First-principles data

We ran MACE-MPA-0 (machine-learned potential) on LaAl2P [P6222] (remark: without LO-TO splitting) and found that its highest optical phonon frequency at Γ is 384 cm^-1.

When wurtzite GaN [P63mc] (at 3 GPa) is calculated with PBE, the a-axis lattice constant is 3.200 angstrom, the cell parameter along the c axis is 5.214 angstrom, the crystal density is 6.012 g/cm^3, the nearest-neighbor distance averaged over all atoms is 1.956 angstrom and the average distance from the Ga site to its 4 nearest neighbors is 1.958 angstrom. Measurements on GaN (P63mc) at ambient pressure find a density of 6.087 g/cm³. Measurements on GaN (wurtzite, P63mc) at ambient pressure find a = 3.189, c = 5.185 Å (298 K).

We ran PET-OMat-S (machine-learned potential) on HfBe12 [I4/mmm, #139] and found that its lowest q = 0 optical phonon frequency ν_opt (minus sign if imaginary) is 230.4 cm^-1.

We ran PBE on defect chalcopyrite Ga2HgSe4 [I-4, #82] (+1.5% uniaxial deformation along [001], cell otherwise fixed) and found that its calculated direct gap E_g,dir is 1.036 eV. Experimentally, unstrained Ga2HgSe4 (thiogallate, I-4) has a smallest direct gap of 1.95 eV (300 K, optical).